First-principles data

CAM-B3LYP run on rhombohedral Al4C3 (space group R-3m), +2.4% uniaxial strain along [11-20] finished: computed band gap = 5.08 eV [lab value: unstrained Al4C3 (R-3m): band gap 3.0 eV (approximate value)]
DFT-PBEsol run on CdPbSTe (space group #160) (remark: doubtful) finished: direction-averaged optical dielectric constant = 9.457, directionally averaged long-wavelength refractive index = 3.075
DFT-PBEsol run on La4O (space group Pm-3m) (remark: without LO-TO splitting) finished: maximum zone-center phonon frequency (no LO-TO splitting) = 285 1/cm
MACE-MPA-0 (machine-learned potential) run on CdHg2S3TeZn (space group #8) finished: E_form = -0.34 eV per atom